Compound & Symmetry & Functional & Calculated band gap [eV] \\
\hline
Al2B2PAs3 & Cm & AM05 & 0.5 \\